Computed values

bare m-HfO2(-111) surface, Zr atom (in C9H17N2Zr; bonded to 2 N and 5 C, and to 2 O of the surface) of the adsorbed product of the step ZrCp(NMe2)3 → Zr(C5H5)(NMe2)2* + NMe2*, coverage 0.76 × 10¹⁴ cm⁻² | PBEsol ΔSCF on r2SCAN+rVV10 geometries (remark: not checked against measurements; the product may have lower forms; less sure for a transition metal in a compound) | Zr 3d5/2 core-level binding-energy shift relative to Zr bonded to 3 N and 5 C in gaseous ZrCp(NMe2)3: 1.18 eV
monoclinic ZrO2(-111) hydroxylated to 4.5 bridged OH groups/nm², surface Zr atom (bonded to 6 O, and to N of the adsorbate; 1.1 Å below the adsorbate-free surface's top heavy atom) beside the adsorbed product of the step O-H* + Ta(NtBu)(NEt2)3 → O-Ta(NtBu)(NEt2)2* + HNEt2, coverage 0.75 × 10¹⁴ cm⁻² | HSE06 ΔSCF on r2SCAN+rVV10 geometries (remark: its lab check passed, but had no case like this; the product may have lower forms; less sure for a transition metal in a compound) | Zr 3d5/2 relative binding energy (substrate line set to zero): 0.02 eV